Calculated properties

Crystal & Symmetry & Case & Functional & Remark & Result \\
\hline
ZrO$_2$:Ba,Nb (3.12 and 6.25 cat%, respectively) in the monoclinic P21/c phase & - & no applied stress, one SQS realization with cell contents Zr$_{29}$Nb$_2$BaO$_{64}$ & r2SCAN+rVV10 & - & mean atomic charge of Nb from Bader analysis 2.88 e; mean atomic charge of Zr from Bader analysis 2.68 e; mean atomic charge of Ba from Bader analysis 1.54 e; mean atomic charge of O from Bader analysis -1.33 e \\
P42/nmc-phase ZrO$_2$ with 12.5% Nb cation substitution compensated by vacancies on 3.12% of the cation sites & - & no applied stress, one SQS realization with cell contents Zr$_{27}$Nb$_4$O$_{64}$ & r2SCAN+rVV10 & - & mean atomic charge of Nb from Bader analysis 2.86 e; mean atomic charge of Zr from Bader analysis 2.70 e; mean atomic charge of O from Bader analysis -1.32 e \\
cation-anion co-doped HfO$_2$ (Nb on 12.5% of metal sites, N on 6.25% of anion sites) in the antipolar orthorhombic Pbca phase & - & no applied stress, one SQS realization with cell contents Hf$_{28}$Nb$_4$O$_{60}$N$_4$ & r2SCAN+rVV10 & - & mean atomic charge of Nb from Bader analysis 2.75 e; mean atomic charge of Hf from Bader analysis 2.72 e; mean atomic charge of O from Bader analysis -1.35 e; mean atomic charge of N from Bader analysis -1.54 e \\
NbAl$_3$ & No. 139 & - & r²SCAN & - & ⟨q$_{Bader}$⟩ (Nb) -0.70 e; ⟨q$_{Bader}$⟩ (Al) 0.23 e \\
tetragonal (P42/nmc) Hf0.5Zr0.5O2 with Nb on 12.5% of the cation sites and compensating vacancies on 3.12% of the cation sites & - & stress-free, one quasi-random Zr14Hf13Nb4O64 cell & r2SCAN+rVV10 & the tetragonal cell is distorted, and is tetragonal only on average & mean atomic charge of Nb from Bader analysis 2.86 e; mean atomic charge of Hf from Bader analysis 2.75 e; mean atomic charge of Zr from Bader analysis 2.69 e; mean atomic charge of O from Bader analysis -1.33 e \\
polar orthorhombic (Pca21) Hf0.5Zr0.5O2 with Nb on 6.25% of the cation sites and N on 3.12% of the anion sites & - & stress-free, one quasi-random Hf15Zr15Nb2O62N2 cell & r2SCAN+rVV10 & - & mean atomic charge of Nb from Bader analysis 2.78 e; mean atomic charge of Hf from Bader analysis 2.72 e; mean atomic charge of Zr from Bader analysis 2.69 e; mean atomic charge of O from Bader analysis -1.35 e; mean atomic charge of N from Bader analysis -1.58 e \\